With r²SCAN+D4, we obtain for 1T'-tantalum ditelluride (C2/m, no. 12) (orbitals: Ta Te) a Ta-s character of the states at the Fermi energy in an isolated layer of 1 %, a monolayer Ta(d) PDOS fraction at E$_{F}$ of 61 %, a Te-s character of the states at the Fermi energy in an isolated layer of 0.00 % and a Te p contribution to the monolayer DOS at the Fermi level of 36 %.